Computed values

crystal  system  method  remark  molecular desorption activation energy from the local Arrhenius slope at 250 °C [eV]  log10 of the molecular desorption rate constant in s⁻¹ at 150 °C  log10 of the molecular desorption rate constant in s⁻¹ at 250 °C  log10 of the molecular desorption rate constant in s⁻¹ at 350 °C  log10 of the molecular desorption rate constant in s⁻¹ at 450 °C
a-SiO$_2$ slab with 4.1 surface OH per nm²  (tert-butylimido)tris(dimethylamido)tantalum adsorbed, A = 1.45 nm² per cell  transition-state theory on HSE06-D3(BJ)//r2SCAN+rVV10  not checked against measurements; one patch of a glass that a learned potential made; the slab has a lower form  1.45  2.9  6.3  8.5  10.1